Calculations on one triplet O2 molecule in amorphous TiO$_2$ network (at one cell's bottleneck, in a ring of 5 Ti and 5 O atoms, centred 1.63 Å from the nearest atom of the undisturbed glass, closest contact O to O 2.26 Å) with transition-state theory on r2SCAN+rVV10 (remark: not checked against measurements; a learned potential made the glass; bonds of the glass change; the search can miss sites where the gas takes an electron or reacts; uncertain by an order of magnitude or more; a real film may be far more permeable) yield a log10(P in mol/m/s/Pa) for the given cell, dilute-gas regime, 25 °C of -59.1, a log10(P in mol/m/s/Pa) for the given cell, dilute-gas regime, 200 °C of -43.1 and a log10(P in mol/m/s/Pa) for the given cell, dilute-gas regime, 400 °C of -34.9.

With r2SCAN with semicore states, we obtain for an O atom (bonded to 1 In, 1 Ga and 2 Zn at 1.87 to 2.26 Å) in amorphous In-Ga-Zn-O (In:Ga:Zn = 2:1:2) (defect-free, quenched sample 7) (remark: such values missed their lab check; a learned potential made the glass) a ¹⁷O quadrupolar coupling constant C_Q of 1.70 MHz.

With hybrid DFT (HSE06), we obtain for an O vacancy in amorphous In-Zn oxide (In:Zn = 1:1) (mean over 5 sites with 4 In around the O site, Fermi level at the conduction band minimum, against ½O2) (remark: a learned potential made the glass; not checked against measurements) a defect formation energy E^f[X^q] for q = +2 of 2.35 eV.

Calculations on the band of the antisymmetric deformation of CH3 bonded to C (the lower in wavenumber of 2 such; one mode per cell) at the reacting site after the step ZnEt2 → ZnEt* + Et* on adsorbate-free Mo(110) (1.1 nm² cell) with rev-vdW-DF2 (remark: not checked against measurements; the product may have lower forms) yield an I$_{IR}$ per cell (E ⊥ surface) of 0.0 km/mol.

Calculations on the gas-phase dissociative ionization e⁻ + MoCl3(NMe2) → MoCl2(NMe2) + Cl⁺ + 2 e⁻ with CCSD(T)//ωB97X-D3(BJ) (remark: not checked against measurements) yield an E$_{th}$ (thermochemical, 0 K) of 16.29 eV.

Calculations on the aqueous conversion of [Zr(C9H6NO)(OH)(H2O)4]²⁺ (distorted pentagonal bipyramidal, singlet, ligand bound by 1 phenolic O and 1 ring N) to [Zr(C9H7NO)(OH)2(H2O)3]²⁺ (octahedral, singlet, ligand bound by 1 phenolic O, protonated at ring N) (balanced by liquid water; ligand, in any protonation state: 8-hydroxyquinolinate) with ωB97M-V/SMD//B3LYP-D4 with no outer waters (remark: not checked against measurements) yield a ΔG°(25 °C) of 2.6 kJ/mol.

Calculations on an O atom (neighbours Ga at 1.94 Å (which has 3 O), Zn at 1.99 Å (4 O), In at 2.12 Å (5 O), In at 2.38 Å (4 O); 2.15 Å from the defect) at an O vacancy holding one H (charge -1; as H on metal; the missing O was bonded to 2 In and 1 Ga; nearest metals In at 1.6 Å, Ga at 2.4 Å, In at 2.4 Å, Ga at 2.8 Å and Zn at 3.1 Å) in amorphous In-Ga-Zn-O (In:Ga:Zn = 2:3:1) with r2SCAN ΔSCF (remark: not checked against measurements; a learned potential made the glass; metals trap two of the electrons, and in HSE06 such forms are almost never as stable as charge +1; without the cell's charged background, about 0.2 eV higher per unit of positive charge) yield a ΔE$_B$(O 1s) with respect to the pristine-film O average of 0.03 eV.

With DFT (r2SCAN), we obtain for a B–Li defect pair (B$_{Ga}$–Li$_{Ga}$) in GaN (gallium(III) nitride) (charge -2, C1 symmetry, local vibrational mode: the 6th highest of 8 found about its light atoms, in a phonon gap) (remark: its lab check passed, but had no case like this; further local modes may be missing) a Δω$_{harm}$ (¹¹B→¹⁰B at defect B) of 3.2 1/cm.